{"compound": "formation of Al(CH₃CH(CH₂)CH₃)* and one F adatom from Al(CH₃CH(CH₂)CH₃)F* on the Al-terminated (110) surface of γ-phase TiAl", "method": "r2SCAN+rVV10//rev-vdW-DF2", "remark": "the same calculation in rev-vdW-DF2 missed its lab check; the slab's lower magnetic state isn't used", "activation energy from the adsorbed reactant [eV]": 0.50}